Calculated properties

Crystal; Symmetry; System; Method; Remark; Result
A-lanthana; -; hydrogen–vacancy defect pair (H_i–V_O), charge -3, spin 1, on the O site with 4 La at a mean 2.39 Å, about C3v symmetry, nucleus: La with 7 O at 2.37 to 2.79 Å, 3.87 Å from the atom with the most spin, mean of 3 alike; DD-PBE0 on HSE06 geometries; "hardly checked against measurements for such a metal; not fully relaxed; the orbital term is left out, and may be large; the isotropic part lacks core polarization"; "A_iso(¹³⁹La) -0.10 MHz; axial component T of the ¹³⁹La A-tensor (A∥ = a_iso + 2T) 1.55 MHz"
clean Ge(001)-2×1 with −3.0% in-plane biaxial strain; -; "reaction Si2H6(g) → SiH3* + SiH3* (dissociative adsorption; the two halves go to the two atoms of one dimer) at whichever two nearby dimer atoms give the lowest path (bare Ge and bare Ge), slab model with a 2.41 nm² lateral cell"; r2SCAN+rVV10; -; "zero-point vibrational energy (ZPVE) correction to the barrier height, measured from the adsorbed state -0.05 eV; ZPE correction to the transition state energy, referenced to the separated reactants -0.04 eV; change in the pre-reaction adsorption energy on including ZPE 0.01 eV; ΔZPE of reaction (separated reactants → product) 0.04 eV"
near-interfacial C_i defect in the SiO2-on-4H-SiC(11-20) structure; -; in amorphous SiO2, 4.6 Å from interface 2, coordinated by 1 O and 1 Si in charge state +2 and by 1 O and 2 Si in charge state -2; r²SCAN; "one site in one model; a metastable level in HSE06; includes a wider rearrangement of the stack; the same calculation in HSE06 missed its lab check"; +1/0 CTL referenced to the 4H-SiC VBM 0.10 eV
AlCl2I adsorbate on Al/Cu-terminated η2-CuAl(001) slab (axes b < c < a); -; -; rev-vdW-DF2; this method missed its lab check; "binding energy to the surface (negative if bound) -2.30 eV; formation energy ΔE_f with respect to solid aluminum and gaseous HCl, HI and H2 -5.20 eV"
RuSi; Pm-3m; interstitial He, most stable site, He next to 1 Si and 1 Ru, He taken from He gas; RPBE on rescaled r2SCAN geometries; not checked against measurements; "E_sol (no ZPE) 6.06 eV; solution energy with zero-point vibrational energy (ZPVE) evaluated at the r2SCAN level 6.19 eV"
Si(111) with every top Si atom bearing a single H; -; "etch step OH(g) → OH (on its neighbour Si and a further Si), with the surface's Si-Si parted (the first reaction of OH• near the Si-Si back bond of (*Si)2Si(OH)2; once the site has reacted with 1 H2O), periodic surface cell, 1.15 nm² in area"; r2SCAN+rVV10; its electronic state is in doubt; "zero-point correction to the activation barrier (from an intermediate) 0.00 eV; ZPE correction to the transition-state energy (vs. separated reactants) 0.14 eV; ΔZPE of reaction (separated reactants → product) 0.17 eV"
gas-phase dissociation ZrH(iPr)3 → Zr(iPr)3 + H; -; -; ωB97M-V//ωB97X-D3(BJ); not checked against measurements; bond cleavage energy at 0 K 3.30 eV
β-Si3N4(0001) with F and NH coverages of 6.0 and 6.0 nm⁻²; -; recoil ejection of H from the surface, kick 25° from the outward normal at a random open azimuth to the H atom, which has 1 H-N bond to the surface and lies 0.45 Å below the highest atom, 1.50 nm² cell at 0 K; r2SCAN molecular dynamics; not checked against measurements; "estimated outward kinetic energy of the ejected H atom after a recoil of 5.845 eV 0.34 eV; estimated outward kinetic energy of the ejected H atom after a recoil of 6.166 eV 0.16 eV; estimated outward kinetic energy of the ejected H atom after a recoil of 6.537 eV 0.45 eV; estimated outward kinetic energy of the ejected H atom after a recoil of 8.09 eV 1.78 eV"
monoclinic hafnia; -; rhodium dopant on a hafnium site (RhHf), charge +1, spin 1, about C1 symmetry, nucleus: O with 1 Rh at 2.14 Å and 3 Hf at 2.17 to 2.37 Å, 2.14 Å from the atom with the most spin; r2SCAN on HSE06 geometries; -; "¹⁷O nuclear quadrupole coupling e²Qq/h -4.28 MHz; Voronoi atomic spin population ρ 0.035 electrons"
pristine (111) facet of Rh; -; ordered monolayer of the amine C4H11N (R-NH2 → RNH2*, R = butyl), areal density 4.6 nm⁻², 2-molecule supercell; rev-vdW-DF2; this kind of calculation missed its lab check; film thickness from the topmost atom of the uncoated substrate to the topmost atom of the monolayer, ignoring hydrogen 6.9 Å
added Ir atom in a-InGaZnO4; -; charge state -1, E_F at midgap, averaged over the lowest-energy site of each cell; r2SCAN+rVV10 on r2SCAN geometries; "not checked against measurements; a learned potential made the glass; charge or spin leaves the guest in some cells"; "E_sol (ref. bulk Ir) 3.44 eV; insertion energy relative to an isolated Ir atom -4.14 eV"
ordered Mg0.5Zn0.5Se; P-4m2; phosphorus dopant on a zinc site (PZn), alloy with an ordered atomic arrangement; r2SCAN+rVV10 with HSE06 band edges; a charge may not be stable; "most positive stable charge state 3 e; lower limit of the stable charge states -2 e"
Pt(CH2CHCH2)(a) → Pt(a) + CH2CHCH2(a) on the (111) face of platinum; -; -; optB88-vdW//rev-vdW-DF2; this method puts whole depositions too far uphill; energy change of the surface reaction, each species adsorbed on its own 0.37 eV
iridium; Fm-3m; random substitution of iridium by sulfur, mean over directions with stationary atoms, 12.0 defects for every 100 sites of the host lattice; LDA + Kubo-Greenwood on PBEsol geometries; "many defects may have changed form on relaxing; not fully relaxed"; "ρ_0 54.2 μΩ cm; specific residual resistivity of the defects ρ_0/c 4.5 μΩ cm per % of sites"
amorphous indium zinc oxide with an atomic In:Zn ratio of 2:1; -; O atom (bonded to 4 In at 2.08 to 2.23 Å), no defects, quench #4; r²SCAN; "such values missed their lab check; a learned potential made the glass"; "¹⁷O quadrupole coupling constant (C_Q) 1.60 MHz; EFG tensor asymmetry 0.25"
adsorbed Al(CH3)3 on the aluminum-terminated (110) surface of Al3Ta already bearing 8.6 CH3O per square nanometer; -; slab area 1.4 × 10⁻¹⁴ cm² per cell; rev-vdW-DF2; "the layer has a lower arrangement that the search missed; a rough estimate, and no saddle; the path's top lies elsewhere"; penetration barrier through the adlayer, relative to the gas-phase molecule 2.13 eV